Relaxed structures from a DFT study of a Si vacancy near the interface of Al2O3 on 4H-SiC(0001)

They can include metastable forms and reference structures, such as a clean host or a free molecule. Learned potentials proposed many of the starting structures, and made any amorphous part.

A periodic cell (Al50C75H4O81Si74, charge -2, net moment 2 μB), relaxed in HSE06:
284
Lattice="11.0974 0 0 -0.4268 11.0892 0 0.2194 0.2714 24.2736" pbc="T T T"
C 8.167 0.791 0.12
C 10.317 3.078 0.222
C 7.302 3.74 0.212
C 4.27 4.434 0.177
C 6.475 6.65 0.224
C 0.426 8.202 0.205
C 5.575 9.622 0.179
C 0.046 0.086 0.285
C 5.163 1.514 0.314
C 3.42 7.512 0.272
C 8.668 8.906 0.254
C 2.577 10.475 0.266
C 2.203 2.333 0.371
C 1.28 5.232 0.367
C 9.45 5.973 0.426
Si 6.473 0.261 0.81
Si 8.597 2.516 0.798
Si 4.728 6.188 0.776
Si 6.884 8.396 0.8
Si 0.449 1.835 0.89
Si 5.595 3.266 0.851
Si 7.721 5.443 0.91
Si 1.694 7.011 0.872
Si 3.91 9.206 0.906
Si 0.863 9.896 0.886
Si 8.991 10.675 0.861
Si 3.479 1.068 0.986
Si 2.625 4.052 1.008
Si 9.905 7.695 0.995
Si 10.697 4.737 1.061
C 6.462 0.296 2.716
C 8.595 2.52 2.717
C 5.592 3.271 2.744
C 4.728 6.223 2.704
C 6.9 8.435 2.708
C 3.463 1.058 2.822
C 0.483 1.802 2.778
C 2.609 4.024 2.849
C 7.724 5.466 2.786
C 1.743 6.964 2.769
C 9.877 7.705 2.84
C 3.881 9.205 2.77
C 0.905 9.925 2.769
C 9.015 10.665 2.75
C 10.71 4.74 2.886
Si 1.749 0.556 3.425
Si 9.859 1.3 3.401
Si 6.885 2.031 3.365
Si 3.906 2.787 3.442
Si 8.987 4.232 3.442
Si 6.01 4.995 3.398
Si 3.041 5.76 3.424
Si 8.155 7.2 3.41
Si 5.178 7.948 3.364
Si 2.177 8.69 3.413
Si 10.292 9.44 3.426
Si 7.308 10.161 3.382
Si 4.337 10.911 3.416
Si 0.902 3.51 3.469
Si 0.055 6.479 3.471
C 6.879 2.039 5.247
C 1.755 0.556 5.304
C 9.863 1.3 5.293
C 3.897 2.778 5.316
C 0.907 3.51 5.335
C 9.001 4.244 5.32
C 6.014 5 5.289
C 3.043 5.746 5.309
C 0.056 6.474 5.339
C 8.158 7.207 5.283
C 5.173 7.951 5.259
C 2.181 8.688 5.287
C 10.294 9.441 5.306
C 7.306 10.164 5.264
C 4.321 10.912 5.283
Si 6.453 0.301 5.929
Si 3.471 1.044 5.935
Si 0.474 1.781 5.942
Si 8.567 2.518 5.936
Si 5.614 3.266 5.929
Si 2.619 4.015 5.944
Si 7.723 5.493 5.936
Si 4.752 6.242 5.938
Si 9.858 7.713 5.941
Si 6.869 8.452 5.925
Si 3.907 9.19 5.929
Si 0.91 9.916 5.941
Si 8.999 10.661 5.929
Si 10.714 4.745 5.952
Si 1.767 6.974 5.957
C 6.467 0.409 7.728
C 6.981 8.336 7.742
C 3.462 1.055 7.809
C 0.48 1.783 7.817
C 8.578 2.518 7.817
C 5.604 3.278 7.81
C 2.616 4.011 7.821
C 10.72 4.742 7.826
C 7.734 5.485 7.813
C 4.75 6.235 7.821
C 1.768 6.953 7.834
C 9.875 7.715 7.814
C 3.75 9.149 7.751
C 0.906 9.918 7.819
C 9.004 10.664 7.806
Si 8.102 0.763 8.438
Si 5.193 1.507 8.423
Si 2.196 2.281 8.443
Si 10.279 3.007 8.429
Si 4.332 4.508 8.437
Si 9.437 5.996 8.445
Si 10.714 11.137 8.432
Si 7.311 3.773 8.451
Si 1.331 5.234 8.457
Si 6.453 6.735 8.478
Si 3.49 7.479 8.471
Si 0.485 8.187 8.451
Si 8.554 8.947 8.457
Si 2.636 10.422 8.464
C 8.115 0.784 10.339
C 5.178 1.554 10.301
C 10.272 2.994 10.305
C 4.327 4.499 10.328
C 9.461 6.004 10.318
C 0.489 8.172 10.346
C 8.566 8.939 10.336
C 10.722 11.125 10.312
C 2.196 2.29 10.351
C 7.324 3.797 10.366
C 1.33 5.214 10.36
C 6.471 6.707 10.367
C 3.462 7.459 10.366
C 2.61 10.432 10.368
C 5.584 9.672 10.684
Si 3.494 1.07 10.943
Si 0.472 1.768 10.886
Si 8.556 2.496 10.875
Si 5.616 3.269 10.905
Si 2.628 4.012 10.932
Si 10.694 4.727 10.938
Si 4.764 6.232 10.946
Si 0.908 9.897 10.941
Si 8.987 10.657 10.899
Si 6.4 0.281 11.014
Si 7.791 5.536 11.036
Si 1.764 6.931 10.959
Si 9.857 7.732 10.951
Si 3.915 9.189 10.995
Si 6.84 8.451 11.061
H 0.494 1.723 12.364
H 4.712 6.179 12.439
O 8.453 2.448 12.547
O 10.6 4.632 12.521
O 9.089 10.731 12.542
O 3.62 1.178 12.629
O 5.601 3.234 12.584
O 2.778 4.032 12.62
O 1.836 6.872 12.63
O 9.792 7.874 12.615
O 6.988 8.169 12.647
O 0.852 9.709 12.594
O 6.217 0.58 12.695
O 8.072 5.618 12.68
O 3.615 9.262 12.677
Al 4.037 2.943 13.529
Al 4.239 10.886 13.466
Al 9.309 4.082 13.6
Al 8.2 7.365 13.568
Al 2.056 8.528 13.626
Al 9.569 1.039 13.746
Al 6.878 2.253 13.662
Al 10.189 9.442 13.653
Al 2.545 5.446 13.898
O 10.312 2.615 14.134
O 10.462 11.115 14.433
O 7.986 1.006 14.625
O 5.083 1.955 14.641
O 7.711 3.715 14.583
O 8.766 8.862 14.628
O 3.924 4.414 14.721
O 2.884 7.095 14.722
O 2.717 10.206 14.651
O 0.515 8.806 14.765
O 1.983 1.661 14.929
Al 1.073 11.035 14.876
Al 0.683 2.804 15.045
O 1.267 4.55 14.95
O 9.757 5.186 15.038
O 5.142 10.485 15.152
O 7.662 6.792 15.258
Al 7.959 5.091 15.69
Al 6.684 11.185 15.784
Al 0.132 5.481 15.951
Al 3.805 9.631 16.065
Al 4.719 1.364 16.236
Al 8.165 8.368 16.208
Al 4.423 4.383 16.4
Al 2.83 7.163 16.469
O 10.939 2.397 16.646
O 0.957 6.891 16.599
Al 0.375 8.623 16.57
O 0.569 10.654 16.639
O 6.2 4.374 16.768
O 4.521 8.014 16.829
O 6.38 1.378 16.897
O 2.302 8.877 16.869
O 7.367 10.006 16.895
O 4.032 2.767 17.135
O 3.471 11.118 17.072
O 9.712 8.457 17.16
O 8.868 5.047 17.311
O 3.238 5.535 17.262
Al 0.22 0.935 17.539
O 0.33 4.713 17.627
Al 6.831 2.946 17.678
Al 10.02 3.571 17.744
O 7.288 7.45 17.721
Al 1.905 10.431 17.871
O 8.509 2.625 18.088
Al 5.624 7.784 18.196
Al 8.626 6.457 18.348
O 1.819 1.094 18.386
Al 1.863 5.168 18.399
O 9.642 11.248 18.538
Al 3.259 2.101 18.567
O 0.577 9.06 18.649
Al 7.132 10.308 18.677
O 5.549 9.481 18.894
Al 9.898 9.038 18.968
O 2.358 3.551 19.194
O 10.598 2.652 19.256
Al 9.136 1.47 19.395
O 6.153 3.457 19.361
O 9.808 7.217 19.412
O 2.687 9.999 19.371
O 4.585 1.191 19.492
O 5.356 6.459 19.515
O 7.363 0.804 19.552
O 8.201 9.304 19.615
O 1.689 6.426 19.682
Al 4.305 10.47 19.666
O 8.122 5.503 19.764
Al 1.78 8.414 19.844
Al 6.465 5.112 19.942
Al 0.993 2.841 20.111
Al 5.907 2.051 20.455
O 3.379 8.12 20.607
Al 9.42 6.283 20.921
O 1.503 1.375 21.049
O 10.21 9.696 20.972
Al 4.427 6.887 21.062
O 9.604 1.153 21.201
O 0.679 4.178 21.201
Al 1.5 5.809 21.426
Al 8.518 9.188 21.415
O 4.512 10.317 21.433
Al 11.14 0.266 21.497
O 1.371 9.068 21.531
O 4.411 2.559 21.613
O 3.42 5.469 21.605
O 11.012 6.84 21.728
O 8.276 7.397 21.706
O 7.197 2.339 21.788
O 6.443 5.146 21.78
O 5.729 7.872 21.853
O 9.243 4.693 22.014
Al 3.028 9.329 22.041
O 7.263 10.355 21.968
Al 2.972 1.448 22.133
Al 8.25 0.94 22.385
Al 7.652 3.956 22.524
Al -0.014 8.524 22.534
Al 5.747 9.59 22.494
Al 3.933 4.066 22.629
Al 6.884 6.783 22.575
Al 10.838 4.223 22.746
O 2.753 10.965 23.034
O 0.376 0.349 23.145
O 3.537 8.056 23.132
O 9.351 9.137 23.129
O 2.599 2.82 23.187
O 1.225 5.271 23.225
H 5.356 1.781 23.495
H 9.722 6.292 23.613

A periodic cell (Al50C75H4O81Si74, charge -3, net moment 1 μB), relaxed in HSE06:
284
Lattice="11.0974 0 0 -0.4268 11.0892 0 0.2194 0.2714 24.2736" pbc="T T T"
C 8.165 0.792 0.121
C 10.316 3.079 0.222
C 7.301 3.742 0.212
C 4.268 4.436 0.177
C 6.474 6.652 0.226
C 0.425 8.203 0.205
C 5.574 9.623 0.18
C 0.044 0.088 0.286
C 5.161 1.515 0.315
C 3.42 7.513 0.272
C 8.667 8.907 0.255
C 2.575 10.476 0.269
C 2.202 2.334 0.374
C 1.28 5.233 0.367
C 9.449 5.974 0.425
Si 6.471 0.262 0.82
Si 8.597 2.517 0.803
Si 4.727 6.19 0.783
Si 6.882 8.399 0.807
Si 0.448 1.836 0.896
Si 5.593 3.267 0.856
Si 7.72 5.444 0.915
Si 1.694 7.012 0.876
Si 3.909 9.207 0.913
Si 0.861 9.898 0.891
Si 8.99 10.677 0.867
Si 3.479 1.068 0.993
Si 2.623 4.052 1.013
Si 9.903 7.697 0.999
Si 10.696 4.739 1.064
C 6.459 0.298 2.72
C 8.595 2.521 2.716
C 5.59 3.273 2.743
C 4.726 6.225 2.705
C 6.896 8.438 2.711
C 3.463 1.057 2.825
C 0.482 1.803 2.779
C 2.608 4.025 2.85
C 7.722 5.468 2.786
C 1.741 6.964 2.767
C 9.875 7.706 2.84
C 3.878 9.206 2.772
C 0.902 9.927 2.767
C 9.013 10.667 2.752
C 10.709 4.742 2.885
Si 1.749 0.556 3.432
Si 9.858 1.301 3.407
Si 6.884 2.034 3.374
Si 3.906 2.787 3.449
Si 8.986 4.233 3.446
Si 6.008 4.997 3.404
Si 3.039 5.762 3.43
Si 8.152 7.203 3.416
Si 5.172 7.952 3.377
Si 2.173 8.692 3.422
Si 10.291 9.442 3.432
Si 7.304 10.165 3.394
Si 4.337 10.908 3.438
Si 0.901 3.511 3.474
Si 0.054 6.481 3.475
C 6.879 2.043 5.243
C 1.756 0.556 5.307
C 9.863 1.302 5.295
C 3.898 2.779 5.317
C 0.906 3.511 5.337
C 9.001 4.247 5.319
C 6.012 5.001 5.289
C 3.041 5.747 5.311
C 0.053 6.475 5.339
C 8.155 7.21 5.286
C 5.167 7.952 5.263
C 2.175 8.688 5.279
C 10.292 9.443 5.307
C 7.303 10.168 5.271
C 4.323 10.907 5.297
Si 3.479 1.038 5.944
Si 0.476 1.78 5.946
Si 8.564 2.52 5.943
Si 5.616 3.266 5.935
Si 2.621 4.014 5.947
Si 7.721 5.494 5.938
Si 4.75 6.246 5.944
Si 9.857 7.716 5.944
Si 6.859 8.457 5.924
Si 0.912 9.913 5.949
Si 8.995 10.662 5.937
Si 6.453 0.308 5.974
Si 10.713 4.747 5.955
Si 1.765 6.98 5.964
Si 3.897 9.185 5.993
C 6.488 0.411 7.746
C 7.004 8.312 7.742
C 3.473 1.045 7.811
C 0.485 1.784 7.819
C 8.595 2.533 7.82
C 5.602 3.288 7.813
C 2.616 4.006 7.822
C 10.72 4.744 7.827
C 7.734 5.487 7.814
C 4.743 6.237 7.821
C 1.756 6.936 7.837
C 9.874 7.718 7.816
C 3.789 9.138 7.774
C 0.899 9.923 7.823
C 9.002 10.672 7.809
Si 8.087 0.777 8.425
Si 5.224 1.491 8.409
Si 2.209 2.269 8.438
Si 10.286 3.012 8.427
Si 7.314 3.771 8.444
Si 4.332 4.512 8.431
Si 9.438 5.997 8.444
Si 3.484 7.516 8.445
Si 0.491 8.188 8.445
Si 2.671 10.378 8.438
Si 10.716 11.136 8.427
Si 1.331 5.233 8.453
Si 6.444 6.727 8.48
Si 8.562 8.957 8.461
C 8.125 0.791 10.339
C 5.186 1.557 10.298
C 2.202 2.287 10.35
C 10.28 2.997 10.306
C 4.329 4.5 10.325
C 9.464 6.005 10.32
C 0.492 8.173 10.346
C 8.57 8.942 10.34
C 10.725 11.126 10.311
C 7.329 3.799 10.364
C 1.333 5.213 10.36
C 6.472 6.708 10.372
C 3.461 7.458 10.359
C 2.616 10.429 10.363
C 5.594 9.676 10.72
Si 3.503 1.065 10.93
Si 0.478 1.767 10.881
Si 8.563 2.499 10.869
Si 5.62 3.269 10.893
Si 2.632 4.01 10.923
Si 10.701 4.728 10.936
Si 4.758 6.235 10.937
Si 1.772 6.932 10.949
Si 9.864 7.734 10.946
Si 0.917 9.9 10.932
Si 8.991 10.663 10.893
Si 6.41 0.288 11.003
Si 7.793 5.534 11.033
Si 3.918 9.187 10.974
Si 6.845 8.451 11.068
H 0.498 1.722 12.361
H 4.704 6.177 12.433
O 8.462 2.457 12.549
O 10.609 4.634 12.523
O 9.094 10.731 12.542
O 3.632 1.177 12.628
O 5.612 3.244 12.578
O 2.783 4.03 12.617
O 1.838 6.868 12.629
O 9.799 7.872 12.616
O 0.851 9.713 12.594
O 6.229 0.596 12.698
O 8.083 5.609 12.683
O 6.998 8.156 12.655
O 3.614 9.255 12.671
Al 4.251 10.873 13.433
Al 4.053 2.95 13.513
Al 9.308 4.081 13.587
Al 8.215 7.357 13.565
Al 2.062 8.528 13.61
Al 10.189 9.446 13.64
Al 9.571 1.043 13.738
Al 6.879 2.253 13.652
Al 2.55 5.449 13.882
O 10.315 2.616 14.137
O 10.458 11.115 14.437
O 7.994 1.009 14.628
O 5.097 1.984 14.647
O 7.716 3.715 14.588
O 8.775 8.86 14.629
O 2.717 10.197 14.65
O 3.927 4.422 14.715
O 2.886 7.095 14.721
O 0.517 8.811 14.762
O 1.98 1.645 14.944
O 1.275 4.545 14.95
Al 1.071 11.019 14.866
Al 0.688 2.798 15.041
O 9.763 5.186 15.036
O 5.137 10.499 15.15
O 7.67 6.791 15.261
Al 7.972 5.091 15.683
Al 6.685 11.19 15.78
Al 0.14 5.476 15.943
Al 3.8 9.633 16.056
Al 4.719 1.359 16.223
Al 8.169 8.368 16.203
Al 4.422 4.377 16.392
Al 2.831 7.161 16.463
O 10.939 2.397 16.648
O 0.956 6.89 16.595
Al 0.374 8.622 16.562
O 0.567 10.643 16.638
O 6.194 4.373 16.775
O 4.522 8.015 16.826
O 6.377 1.375 16.9
O 2.303 8.873 16.873
O 7.365 10.005 16.892
O 4.028 2.762 17.13
O 3.469 11.117 17.072
O 9.713 8.456 17.163
O 8.87 5.047 17.311
O 3.239 5.534 17.262
Al 0.219 0.928 17.526
O 0.331 4.713 17.625
Al 6.827 2.944 17.675
Al 10.02 3.571 17.743
O 7.287 7.451 17.722
Al 1.905 10.426 17.87
O 8.506 2.627 18.086
Al 5.623 7.784 18.194
Al 8.624 6.456 18.346
O 1.814 1.089 18.383
Al 1.865 5.167 18.397
O 9.64 11.254 18.532
Al 3.256 2.095 18.559
O 0.577 9.058 18.654
Al 7.133 10.308 18.674
O 5.55 9.481 18.894
Al 9.9 9.033 18.97
O 2.356 3.546 19.19
O 10.591 2.662 19.263
Al 9.135 1.473 19.393
O 6.151 3.457 19.363
O 9.807 7.213 19.412
O 2.687 10 19.372
O 7.363 0.803 19.549
O 4.583 1.19 19.492
O 5.354 6.46 19.517
O 8.202 9.305 19.613
O 1.689 6.423 19.682
Al 4.305 10.47 19.667
O 8.12 5.503 19.762
Al 1.78 8.414 19.846
Al 6.462 5.113 19.943
Al 0.991 2.841 20.11
Al 5.902 2.054 20.458
O 3.379 8.119 20.606
Al 9.418 6.281 20.922
O 1.5 1.375 21.047
O 10.209 9.698 20.968
Al 4.427 6.889 21.068
O 9.6 1.153 21.199
O 0.68 4.178 21.202
Al 1.5 5.808 21.428
Al 8.518 9.189 21.416
O 4.513 10.315 21.433
Al 11.137 0.267 21.498
O 1.37 9.065 21.532
O 4.408 2.559 21.613
O 3.42 5.468 21.604
O 11.011 6.84 21.726
O 8.275 7.397 21.704
O 7.195 2.34 21.787
O 6.444 5.148 21.779
O 5.731 7.873 21.852
O 9.243 4.693 22.011
Al 3.027 9.33 22.045
O 7.262 10.356 21.966
Al 2.968 1.449 22.137
Al 8.248 0.941 22.39
Al 7.651 3.957 22.528
Al -0.014 8.522 22.541
Al 5.747 9.591 22.499
Al 3.929 4.067 22.636
Al 6.885 6.785 22.579
Al 10.838 4.224 22.749
O 2.75 10.965 23.032
O 0.372 0.353 23.144
O 3.538 8.053 23.13
O 9.35 9.138 23.127
O 2.595 2.821 23.188
O 1.225 5.274 23.224
H 5.358 1.78 23.496
H 9.719 6.294 23.612

A periodic cell (Al50C75H4O81Si74, charge -4), relaxed in HSE06:
284
Lattice="11.0974 0 0 -0.4268 11.0892 0 0.2194 0.2714 24.2736" pbc="T T T"
C 8.167 0.789 0.122
C 10.319 3.076 0.221
C 7.304 3.739 0.21
C 4.271 4.435 0.178
C 6.477 6.65 0.226
C 0.429 8.201 0.205
C 5.576 9.621 0.181
C 0.046 0.085 0.287
C 5.164 1.512 0.316
C 3.423 7.511 0.273
C 8.671 8.905 0.254
C 2.577 10.473 0.272
C 2.204 2.332 0.376
C 1.283 5.232 0.367
C 9.452 5.972 0.423
Si 6.473 0.259 0.828
Si 8.599 2.515 0.807
Si 4.731 6.189 0.79
Si 6.885 8.396 0.815
Si 0.449 1.833 0.9
Si 5.596 3.265 0.86
Si 7.723 5.442 0.918
Si 1.698 7.01 0.881
Si 3.913 9.204 0.92
Si 0.863 9.896 0.896
Si 8.992 10.673 0.873
Si 3.482 1.066 0.996
Si 2.626 4.051 1.017
Si 9.906 7.694 1.002
Si 10.699 4.737 1.067
C 6.463 0.294 2.723
C 8.598 2.518 2.715
C 5.593 3.271 2.743
C 4.73 6.225 2.707
C 6.901 8.434 2.713
C 3.465 1.056 2.826
C 0.483 1.801 2.78
C 7.726 5.464 2.782
C 1.745 6.962 2.767
C 9.88 7.704 2.837
C 3.882 9.204 2.775
C 0.905 9.925 2.768
C 9.014 10.663 2.754
C 2.611 4.024 2.85
C 10.712 4.739 2.885
Si 1.751 0.553 3.437
Si 9.859 1.297 3.413
Si 6.887 2.031 3.379
Si 6.013 4.996 3.409
Si 3.044 5.762 3.436
Si 8.158 7.198 3.426
Si 5.181 7.951 3.395
Si 2.177 8.69 3.429
Si 10.292 9.438 3.439
Si 7.306 10.158 3.412
Si 4.339 10.906 3.445
Si 3.909 2.785 3.453
Si 0.904 3.509 3.478
Si 8.988 4.231 3.451
Si 0.057 6.48 3.48
C 6.881 2.042 5.244
C 1.756 0.555 5.307
C 9.865 1.298 5.295
C 3.9 2.779 5.318
C 0.91 3.509 5.337
C 9.006 4.242 5.319
C 6.017 5.002 5.289
C 3.045 5.746 5.311
C 0.06 6.472 5.339
C 8.163 7.204 5.277
C 5.174 7.955 5.273
C 2.178 8.688 5.281
C 10.293 9.44 5.308
C 7.302 10.161 5.28
C 4.322 10.909 5.299
Si 3.479 1.038 5.948
Si 0.475 1.777 5.948
Si 8.566 2.516 5.947
Si 5.62 3.268 5.939
Si 2.625 4.016 5.95
Si 7.728 5.498 5.946
Si 8.989 10.655 5.945
Si 6.453 0.303 5.985
Si 10.716 4.746 5.957
Si 4.758 6.253 5.951
Si 1.77 6.979 5.968
Si 9.855 7.71 5.954
Si 6.872 8.446 6.002
Si 3.904 9.187 6.006
Si 0.911 9.91 5.954
C 6.472 0.44 7.749
C 3.466 1.053 7.812
C 0.483 1.783 7.82
C 8.597 2.521 7.822
C 5.598 3.3 7.815
C 2.619 4.01 7.822
C 10.725 4.741 7.827
C 7.74 5.467 7.818
C 4.754 6.249 7.821
C 1.769 6.937 7.839
C 9.896 7.715 7.821
C 6.97 8.347 7.771
C 3.761 9.156 7.779
C 0.889 9.93 7.825
C 8.992 10.662 7.811
Si 8.077 0.766 8.42
Si 5.217 1.507 8.406
Si 2.205 2.274 8.435
Si 10.284 3.011 8.423
Si 7.319 3.77 8.438
Si 4.339 4.531 8.425
Si 1.334 5.237 8.448
Si 9.438 6 8.436
Si 6.479 6.777 8.449
Si 3.497 7.527 8.439
Si 0.495 8.186 8.44
Si 8.514 8.922 8.433
Si 2.656 10.386 8.435
Si 10.699 11.13 8.423
C 8.123 0.792 10.339
C 5.182 1.566 10.299
C 10.28 2.999 10.305
C 4.33 4.506 10.322
C 9.467 6.005 10.318
C 0.496 8.176 10.348
C 8.569 8.938 10.336
C 10.72 11.128 10.309
C 2.2 2.291 10.351
C 7.332 3.799 10.363
C 1.336 5.216 10.357
C 6.479 6.71 10.367
C 3.464 7.462 10.357
C 2.609 10.437 10.366
C 5.586 9.688 10.762
Si 3.502 1.07 10.927
Si 0.475 1.768 10.876
Si 8.562 2.499 10.861
Si 5.622 3.278 10.886
Si 2.635 4.015 10.916
Si 10.703 4.731 10.931
Si 4.768 6.243 10.925
Si 1.775 6.935 10.942
Si 9.861 7.738 10.936
Si 0.911 9.905 10.928
Si 8.985 10.655 10.882
Si 6.409 0.299 10.998
Si 7.794 5.538 11.023
Si 3.912 9.191 10.966
Si 6.846 8.451 11.059
H 0.494 1.721 12.357
H 4.699 6.179 12.425
O 8.467 2.46 12.549
O 10.62 4.632 12.52
O 9.094 10.732 12.538
O 3.638 1.179 12.632
O 5.617 3.257 12.575
O 2.786 4.031 12.614
O 1.838 6.867 12.628
O 9.8 7.872 12.615
O 0.843 9.723 12.598
O 6.237 0.619 12.704
O 8.094 5.602 12.683
O 6.998 8.154 12.653
O 3.596 9.247 12.672
Al 4.263 10.862 13.401
Al 4.066 2.961 13.503
Al 6.878 2.258 13.646
Al 9.307 4.086 13.57
Al 8.218 7.356 13.552
Al 2.057 8.529 13.601
Al 10.179 9.452 13.626
Al 9.568 1.049 13.727
Al 2.552 5.454 13.868
O 10.312 2.621 14.138
O 10.447 11.117 14.442
O 7.997 1.014 14.632
O 7.718 3.718 14.59
O 8.773 8.863 14.627
O 5.105 2.013 14.655
O 3.927 4.431 14.712
O 2.882 7.096 14.722
O 2.709 10.189 14.652
O 0.511 8.813 14.76
Al 1.062 11.006 14.854
O 1.97 1.632 14.956
Al 0.687 2.794 15.036
O 1.28 4.54 14.95
O 9.768 5.189 15.032
O 5.13 10.511 15.145
O 7.674 6.793 15.26
Al 7.986 5.095 15.673
Al 6.682 11.193 15.774
Al 0.144 5.473 15.938
Al 3.792 9.635 16.047
Al 4.714 1.355 16.211
Al 8.168 8.368 16.196
Al 4.418 4.372 16.387
Al 2.828 7.159 16.461
O 10.936 2.398 16.65
O 0.951 6.889 16.594
Al 0.369 8.622 16.555
O 0.561 10.632 16.638
O 6.184 4.372 16.783
O 4.521 8.017 16.823
O 6.371 1.371 16.902
O 2.3 8.868 16.876
O 7.359 10.005 16.888
O 4.02 2.757 17.126
O 3.465 11.116 17.071
O 9.709 8.454 17.164
O 8.87 5.048 17.308
O 3.236 5.533 17.263
Al 0.215 0.921 17.513
O 0.33 4.712 17.624
Al 6.821 2.943 17.671
Al 10.018 3.57 17.742
O 7.284 7.45 17.721
Al 1.902 10.422 17.867
O 8.501 2.629 18.086
Al 5.62 7.784 18.192
Al 8.621 6.456 18.342
O 1.807 1.084 18.38
Al 1.864 5.163 18.397
O 9.634 11.259 18.527
Al 3.251 2.087 18.553
O 0.575 9.055 18.659
Al 7.132 10.308 18.67
O 5.548 9.48 18.894
Al 9.899 9.029 18.972
O 2.352 3.541 19.188
O 10.582 2.67 19.269
Al 9.131 1.475 19.392
O 6.147 3.455 19.366
O 9.805 7.21 19.41
O 2.685 9.999 19.371
O 7.361 0.801 19.547
O 4.579 1.188 19.493
O 5.352 6.461 19.518
O 8.201 9.304 19.61
O 1.689 6.42 19.683
Al 4.304 10.468 19.668
O 8.117 5.502 19.758
Al 1.779 8.413 19.848
Al 6.46 5.112 19.942
Al 0.987 2.84 20.11
Al 5.897 2.053 20.46
O 3.378 8.118 20.606
Al 9.417 6.278 20.921
O 1.498 1.374 21.047
O 10.207 9.699 20.96
Al 4.427 6.889 21.074
O 9.597 1.151 21.198
O 0.681 4.177 21.203
Al 1.501 5.806 21.43
Al 8.519 9.188 21.416
O 4.514 10.312 21.433
Al 11.134 0.265 21.499
O 1.369 9.063 21.534
O 4.406 2.557 21.613
O 3.421 5.465 21.602
O 11.011 6.839 21.723
O 8.274 7.395 21.701
O 7.195 2.338 21.785
O 6.446 5.147 21.777
O 5.734 7.873 21.851
O 9.243 4.691 22.006
Al 3.026 9.329 22.05
O 7.262 10.354 21.965
Al 2.964 1.448 22.14
Al 8.248 0.939 22.395
Al 7.652 3.955 22.53
Al -0.011 8.517 22.549
Al 5.748 9.589 22.504
Al 3.929 4.065 22.641
Al 6.886 6.784 22.583
Al 10.838 4.225 22.753
O 2.75 10.964 23.031
O 0.372 0.351 23.143
O 3.542 8.048 23.127
O 9.353 9.135 23.123
O 2.594 2.822 23.188
O 1.228 5.275 23.222
H 5.36 1.774 23.497
H 9.722 6.292 23.609
